Computed values

HSE06 run on Rh-Fe compound Rh4Fe in I4/m, No. 87 (remark: not the ground state) finished: lowest optical phonon at the zone centre (negative if imaginary) = 151.8 cm⁻¹
HSE06 run on Pt-Zn compound PtZn3 in Pmm2, No. 25 finished: lowest optical phonon at the zone centre (negative if imaginary) = 85.00 cm⁻¹